r²SCAN run on HfZr₂NiIr₂Ga₃ (Amm2) finished: DOS at EF = 0.36 per eV per atom